B2GP-PLYP-D3(BJ)//ωB97X-D3(BJ) predicts that the gas-phase dissociative electron attachment e⁻ + Rh(allyl) → Rh⁻ + allyl (remark: not checked against measurements; an atom's spin-orbit lowering may be too small) has a thermochemical reaction threshold ΔE(0 K) of 2.32 eV.

B2GP-PLYP-D3(BJ)//ωB97X-D3(BJ) predicts that the gas-phase dissociative electron attachment e⁻ + InH2Et → InH2⁻ + C2H5 (remark: not checked against measurements) has a thermochemical reaction threshold ΔE(0 K) of 1.15 eV.

r²SCAN-D4//ωB97X-D3(BJ) predicts that dissociative ionization of gas-phase WF3Cl by electron impact to give WF3⁺ + Cl + 2e⁻ (remark: not checked against measurements; a ground state's spin is unsure) has a thermochemical reaction threshold ΔE(0 K) of 12.29 eV.

r²SCAN-D4//ωB97X-D3(BJ) predicts that the gas-phase ion-pair formation e⁻ + InEtCl → InEt⁺ + Cl⁻ + e⁻ (remark: not checked against measurements) has a thermochemical reaction threshold ΔE(0 K) of 6.35 eV.

r²SCAN-D4//ωB97X-D3(BJ) gives the gas-phase dissociative electron attachment e⁻ + SnMe(OH)3 → SnMe(OH)2⁻ + OH (remark: not checked against measurements) a thermochemical reaction threshold ΔE(0 K) of 1.58 eV.

B2GP-PLYP-D3(BJ)//ωB97X-D3(BJ) predicts that the gas-phase dissociative electron attachment e⁻ + W(NtBu)2(NMe2)2 → W(NtBu)2(NMe2)⁻ + NMe2 (remark: not checked against measurements) has a thermochemical reaction threshold ΔE(0 K) of 2.73 eV.

PBE0-D3(BJ)//ωB97X-D3(BJ) predicts that the gas-phase ion-pair formation e⁻ + CNMe → CH2NC⁺ + H⁻ + e⁻ (parent molecule: methyl isocyanide) (remark: not checked against measurements) has a thermochemical reaction threshold ΔE(0 K) of 12.80 eV.

B2GP-PLYP-D3(BJ)//ωB97X-D3(BJ) predicts that dissociative ionization of gas-phase GeH2I2 by electron impact to give GeH2I⁺ + I + 2e⁻ (remark: not checked against measurements) has a thermochemical reaction threshold ΔE(0 K) of 10.36 eV.

B2GP-PLYP-D3(BJ)//ωB97X-D3(BJ) gives the gas-phase dissociative electron attachment e⁻ + RhCp(PF3) → RhCp + PF3⁻ (remark: not checked against measurements; a ground state's spin is unsure) a thermochemical reaction threshold ΔE(0 K) of 2.64 eV.

ωB97M-V//ωB97X-D3(BJ) predicts that polar dissociation of [ZnF2]2(g) into ZnF2⁺ and ZnF2⁻ by electron impact (remark: not checked against measurements) has a thermochemical reaction threshold ΔE(0 K) of 14.05 eV.

CCSD(T)//ωB97X-D3(BJ) predicts that the gas-phase dissociative electron attachment e⁻ + AuCl(N2) → Au(N2)⁻ + Cl (remark: not checked against measurements) has a thermochemical reaction threshold ΔE(0 K) of 1.73 eV.

B2GP-PLYP-D3(BJ)//ωB97X-D3(BJ) predicts that the gas-phase dissociative ionization e⁻ + AlH3(NMe3) → AlH3⁺ + NMe3 + 2 e⁻ (remark: not checked against measurements) has a thermochemical reaction threshold ΔE(0 K) of 11.70 eV.

ωB97M-V//ωB97X-D3(BJ) gives the gas-phase dissociative ionization e⁻ + SnH2(OMe) → SnH(OMe) + H⁺ + 2 e⁻ (remark: not checked against measurements) a thermochemical reaction threshold ΔE(0 K) of 14.94 eV.

r²SCAN-D4//ωB97X-D3(BJ) gives the gas-phase dissociative ionization e⁻ + ZnEt(SMe) → ZnEt + SMe⁺ + 2 e⁻ (remark: not checked against measurements) a thermochemical reaction threshold ΔE(0 K) of 12.31 eV.

PBE0-D3(BJ)//ωB97X-D3(BJ) predicts that the gas-phase dissociative electron attachment e⁻ + CF3CH=CF2 → CF2=CH + CF3⁻ (parent molecule: 1,1,3,3,3-pentafluoropropene) (remark: not checked against measurements) has a thermochemical reaction threshold ΔE(0 K) of 3.12 eV.

ωB97M-V//ωB97X-D3(BJ) gives the gas-phase dissociative electron attachment e⁻ + AlMe2(CH2tBu) → AlMe(CH2tBu)⁻ + CH3 (remark: not checked against measurements) a thermochemical reaction threshold ΔE(0 K) of 2.60 eV.

ωB97M-V//ωB97X-D3(BJ) gives the gas-phase dissociative electron attachment e⁻ + AlEt3 → AlEt2⁻ + C2H5 (remark: not checked against measurements) a thermochemical reaction threshold ΔE(0 K) of 2.32 eV.

PBE0-D3(BJ)//ωB97X-D3(BJ) gives electron-impact ion-pair formation from gas-phase PHBr giving PBr⁺ and H⁻ (remark: not checked against measurements) a thermochemical reaction threshold ΔE(0 K) of 11.44 eV.

ωB97M-V//ωB97X-D3(BJ) predicts that the gas-phase dissociative ionization e⁻ + Ga(SH)3 → Ga(SH)2 + SH⁺ + 2 e⁻ (remark: not checked against measurements) has a thermochemical reaction threshold ΔE(0 K) of 13.83 eV.

CCSD(T)//ωB97X-D3(BJ) predicts that the gas-phase electron-impact dissociative ionization e + Sb(SiH3)3 → Sb(SiH3)2⁺ + SiH3 + 2e (remark: not checked against measurements) has a thermochemical reaction threshold ΔE(0 K) of 10.45 eV.

CCSD(T)//ωB97X-D3(BJ) gives the gas-phase ion-pair formation e⁻ + InMe3(PH3) → InMe3⁻ + PH3⁺ + e⁻ (remark: not checked against measurements) a thermochemical reaction threshold ΔE(0 K) of 9.84 eV.

B2GP-PLYP-D3(BJ)//ωB97X-D3(BJ) predicts that electron-impact ion-pair formation from gas-phase RuCl3(OH) giving RuCl2(OH)⁺ and Cl⁻ (remark: not checked against measurements) has a thermochemical reaction threshold ΔE(0 K) of 8.12 eV.

PBE0-D3(BJ)//ωB97X-D3(BJ) predicts that the gas-phase dissociative ionization e⁻ + SiH3Cl → SiH2Cl⁺ + H + 2 e⁻ (remark: not checked against measurements) has a thermochemical reaction threshold ΔE(0 K) of 11.66 eV.

B2GP-PLYP-D3(BJ)//ωB97X-D3(BJ) gives the reaction SnCl(NH2)2(g) + e⁻ → SnCl(NH2)(g) + NH2⁻(g) (remark: not checked against measurements) a thermochemical reaction threshold ΔE(0 K) of 0.46 eV.

B2GP-PLYP-D3(BJ)//ωB97X-D3(BJ) gives the gas-phase dissociative electron attachment e⁻ + SiHMeCl2 → SiHCl2 + CH3⁻ (remark: not checked against measurements) a thermochemical reaction threshold ΔE(0 K) of 3.92 eV.

B2GP-PLYP-D3(BJ)//ωB97X-D3(BJ) gives the gas-phase ion-pair formation e⁻ + GeF4(NHMe2) → GeF3(NHMe2)⁺ + F⁻ + e⁻ (remark: not checked against measurements) a thermochemical reaction threshold ΔE(0 K) of 8.38 eV.

r²SCAN-D4//ωB97X-D3(BJ) predicts that the gas-phase dissociative ionization e⁻ + CF3CH2OCF2CHF2 → CHF2CF2OCHCF3⁺ + H + 2 e⁻ (parent molecule: 1,1,2,2-tetrafluoroethyl 2,2,2-trifluoroethyl ether) has a thermochemical reaction threshold ΔE(0 K) of 12.44 eV.

r²SCAN-D4//ωB97X-D3(BJ) gives the gas-phase dissociative ionization e⁻ + Ga(CH2SiMe3)Cl2 → GaCl2⁺ + CH2SiMe3 + 2 e⁻ (remark: not checked against measurements) a thermochemical reaction threshold ΔE(0 K) of 11.33 eV.

CCSD(T)//ωB97X-D3(BJ) gives the gas-phase dissociative electron attachment e⁻ + LaH(vinyl)2 → LaH(vinyl)⁻ + C2H3 (remark: not checked against measurements; spin-contaminated) a thermochemical reaction threshold ΔE(0 K) of 2.54 eV.

r²SCAN-D4//ωB97X-D3(BJ) gives the gas-phase dissociative electron attachment e⁻ + SiH3Et → SiH2Et⁻ + H (remark: not checked against measurements) a thermochemical reaction threshold ΔE(0 K) of 2.67 eV.

B2GP-PLYP-D3(BJ)//ωB97X-D3(BJ) predicts that H⁺ fragment ion production via e⁻ + TeH(CF3) → Te(CF3) + H⁺ + 2e⁻ in the gas phase (remark: not checked against measurements) has a thermochemical reaction threshold ΔE(0 K) of 16.23 eV.

PBE0-D3(BJ)//ωB97X-D3(BJ) predicts that the gas-phase dissociative ionization e⁻ + HfH(iPr)3 → Hf(iPr)3 + H⁺ + 2 e⁻ (remark: not checked against measurements) has a thermochemical reaction threshold ΔE(0 K) of 17.09 eV.